DFT results

compound; system; theory; remark; result
amorphous WO3; reaction W-O + H2O → W-OH + H-O of one molecule with one W-O bond, at one 1.69 Å bond picked as typical, with the attacked W bonded to 5 O, and the leaving O to 1 W; r2SCAN+rVV10; "a learned potential made the glass; its cells are open ones, with large voids; the attacked bond doesn't fully break"; "ZPE of the transition state minus that of the free gas and the empty glass -0.01 eV; ZPE correction to ΔE_rxn (relative to the separated gas molecule and glass) 0.09 eV"
amorphous Ta2O5 network; reaction Ta-O + H2S → Ta-SH + H-O of one molecule with one Ta-O bond, attack at the Ta of one TaO6 unit, 2.02 Å bond taken as typical, leaving O shared by 2 Ta with a bridging angle of 167°; r2SCAN+rVV10; "a learned potential made the glass; the attacked bond doesn't fully break"; ZPE of the transition state minus that of the free gas and the empty glass 0.04 eV